Calculated properties

* (110)-oriented BaPt<sub>3</sub>Zn<sub>2</sub> surface (Cmcm): r²SCAN+rVV10 work function 3.45 eV
* (110)-oriented YNiSi<sub>2</sub> surface (Cmcm), no spin: r²SCAN work function 3.25 eV
* Ac2AgIn (Fm-3m), (111) surface: r²SCAN+rVV10 work function 2.89 eV
* D022-TiGa3 (I4/mmm), (101) surface: r²SCAN work function 4.52 eV
* Ru2TiGe (Fm-3m), (331) surface: r²SCAN work function 4.28 eV
* (01-13)-oriented Ca<sub>3</sub>BiTe<sub>2</sub> surface (P-3m1): r²SCAN+rVV10 work function 3.24 eV
* (001)-oriented TaFe<sub>2</sub>Ru<sub>9</sub>Ga<sub>2</sub>Al<sub>4</sub> surface (P-1): r²SCAN work function 4.64 eV
* (10-1)-oriented MnFeSi<sub>2</sub> surface (P2<sub>1</sub>): r²SCAN work function 4.57 eV
* (312)-oriented TiNbRu<sub>4</sub>Ga<sub>2</sub> surface (P4/mmm): GGA-PBEsol work function 4.25 eV
* Y3NiRh2 (Cmcm), (010) surface, no spin: r²SCAN work function 2.96 eV
* (110)-oriented MnFeCo<sub>2</sub> surface (Fm-3m): r²SCAN work function 4.71 eV
* HfNi3 (Pm-3m), (110) surface, no spin: r²SCAN work function 4.31 eV